DFT results

## CaPtH₆ (F-43m, #216), reaction: emptying_H2
the RPA on a reaction (on r2SCAN's orbitals) results
mean ΔE_RPA for complete H₂ loss: 0.43 eV per molecule

## ZnSnSiO5 (P1)
r2SCAN+rVV10 results
calculated electronic band gap: 2.9 eV

## Zn₅Fe₅GaGeS₁₆ (P1, #1)
r2SCAN meta-GGA results
volumetric mass density: 3.50 g/cc
cohesive energy: 3.59 eV/atom

## WMn3C (Pm-3m)
r2SCAN meta-GGA results
maximum local moment m_max: 1.96 Bohr magnetons
μ0M: 0.00 T
unsigned degree of spin polarisation at EF: 21 %
E(lowest non-FM order) − E(FM): -107 meV per magnetic atom

## CoNi₃Be₄ (Im-3m, #229), double counting: fixed, bands: r2scan, kelvin: 600
r2SCAN+DMFT at 600 K with a fixed double counting, paramagnetic results
paramagnetic DMFT band gap: 0.0 eV
m*/m_DFT from DMFT: 1.19
Sommerfeld parameter γ per f.u. in dynamical mean-field theory (DMFT): 3.1 mJ/(mol K²)
maximum persistent local magnetic moment along one axis in the paramagnetic state (DMFT): 0.00 Bohr magnetons
maximum instantaneous local moment along a single axis (DMFT): 1.23 Bohr magnetons

## Cr6CN3 (R3)
r2SCAN meta-GGA results
formation energy from the elements: -0.3 eV/atom

## MnFeRuO₆ (P312, #149)
r2SCAN+U results
bulk modulus K: 198 GPa

## InNbWN₄ (Pmma, #51)
r2SCAN meta-GGA results
remark: the magnetic order is undecided
maximum local moment m_max: 0.20 Bohr magnetons
μ0M: 0.00 T
unsigned degree of spin polarisation at EF: 0.00 %
E(lowest non-FM order) − E(FM): -4 meV per magnetic atom

## ZrZnBi₂ (C2/m, #12)
r2SCAN+rVV10 results
formation energy from the elements: -0.3 eV/atom

## Pd₅Ag₂Si₃ (Pnma, #62)
r2SCAN meta-GGA results
net magnetic moment μ: 0.0 μ_B/atom

## Rh₂Pd₃Bi₄ (P2₁/m, #11)
r2SCAN+rVV10 results
volumetric mass density: 12.24 g/cc
energy above the convex hull of competing phases: 59 meV atom⁻¹
cohesive energy: 4.10 eV/atom
DOS(EF): 0.56 per eV per atom

## Na₂CoAlO₄(230) slab (Pc, #7)
r2SCAN meta-GGA results
remark: may be polar
E_surf: 0.9 J m⁻²